Computed values

1. gas-phase oxidative addition Rh(MeCp) + Cl2 → Rh(MeCp)Cl2: ωB97X-D3(BJ) Hirshfeld charge on the Rh in the first reactant 0.23 e, Cl-Cl distance (reacting bond in the second reactant) 1.98 Å, Cl-Cl Mayer bond order (reacting bond in the second reactant) 1.10, Hirshfeld charge on the Cl at the reaction site in the second reactant 0 e
2. Rh(acac)(cod) + SiH$_2$Cl$_2$ → Rh(SiH$_2$Cl)(acac)(cod)Cl (gas phase, oxidative addition), acac: acetylacetonate, cod: 1,5-cyclooctadiene: ωB97X-D3(BJ) Hirshfeld charge on the Rh in the first reactant 0.34 e, Si-Cl distance (reacting bond in the second reactant) 2.04 Å, Si-Cl Mayer bond order (reacting bond in the second reactant) 1.18, Hirshfeld charge on the Si in the second reactant 0.35 e
3. formation of RhH(SiH$_3$)$_2$(PF$_3$)$_3$ from RhH(PF$_3$)$_3$ and Si$_2$H$_6$ by gas-phase oxidative addition: ωB97X-D3(BJ) Hirshfeld charge on the Rh in the first reactant -0.06 e, Si-Si distance (reacting bond in the second reactant) 2.33 Å, Si-Si Mayer bond order (reacting bond in the second reactant) 0.95, Hirshfeld charge on the Si at the reaction site in the second reactant 0.2 e
4. oxidative addition reaction RhCl(PF₃) + CH₃OH → RhH(CH₃O)Cl(PF₃) in the gas phase: ωB97X-D3(BJ) Hirshfeld charge on the Rh in the first reactant 0.35 e, O-H distance (reacting bond in the second reactant) 0.96 Å, O-H Mayer bond order (reacting bond in the second reactant) 0.98, Hirshfeld charge on the O in the second reactant -0.26 e